Simulation summary

transition-state theory on rev-vdW-DF2//r2SCAN+rVV10 run on amorphous SiO₂ with 4.1 OH/nm², functionalized by O-H* + MoOCl₄ → O-MoOCl₃* + HCl, reaction MoOCl3* + H2 → MoHOCl2* + HCl, surface cell area 1.45 nm², p = 10 Pa (remark: not checked against measurements; one patch of a glass that a learned potential made; the slab has a lower form) finished: E_a(from adsorbed state, 250 °C) in the Arrhenius rate law = 1.27 eV, lg(k/s⁻¹) for the reaction starting from the adsorbed state, 250 °C = -3.3, log10 k_r (reverse reaction, k_r in s⁻¹) at 250 °C = 6.4, −k_B d ln k_des/d(1/T) of the gaseous product at 250 °C = 0.27 eV, log10 k_des (k_des in s⁻¹) for the gaseous product at 250 °C = 12.1, base-10 logarithm of the reactive sticking coefficient, 250 °C = -15.2